Holes in In4GeSb2Te (space group I-42m) was studied in HSE06+SOC, where its thermopower at 600 K for a doping level of 1e+18 cm⁻³ equals 130 μV K⁻¹, its thermopower at 600 K for a doping level of 1e+19 cm⁻³ equals 305 μV K⁻¹, its thermopower at 600 K for a doping level of 1e+20 cm⁻³ equals 146 μV K⁻¹ and its thermopower at 600 K for a doping level of 1e+21 cm⁻³ equals 56 μV K⁻¹.
Holes in the valence band of ZnH2Se2O8 (space group P2_1/c) was studied in HSE06+SOC (remark: The holes are so heavy that they may hop rather than move in bands, which the calculation assumes), where its thermopower at 600 K for a doping level of 1e+18 cm⁻³ equals 803 μV K⁻¹, its thermopower at 600 K for a doping level of 1e+19 cm⁻³ equals 605 μV K⁻¹, its thermopower at 600 K for a doping level of 1e+20 cm⁻³ equals 407 μV K⁻¹ and its thermopower at 600 K for a doping level of 1e+21 cm⁻³ equals 212 μV K⁻¹.
Electrons in the conduction band of Ca(HSeO3)2·H2O (space group P-1) was studied in HSE06+SOC, where its thermopower at 600 K for a doping level of 1e+18 cm⁻³ equals -668 μV K⁻¹, its thermopower at 600 K for a doping level of 1e+19 cm⁻³ equals -470 μV K⁻¹, its thermopower at 600 K for a doping level of 1e+20 cm⁻³ equals -273 μV K⁻¹ and its thermopower at 600 K for a doping level of 1e+21 cm⁻³ equals -93 μV K⁻¹.
Within HSE06+SOC, holes in the valence band of Y2CrN4 (space group P2_1/m) is found to have a thermopower at 600 K for a doping level of 1e+18 cm⁻³ of 684 μV K⁻¹, a thermopower at 600 K for a doping level of 1e+19 cm⁻³ of 486 μV K⁻¹, a thermopower at 600 K for a doping level of 1e+20 cm⁻³ of 288 μV K⁻¹ and a thermopower at 600 K for a doping level of 1e+21 cm⁻³ of 100 μV K⁻¹.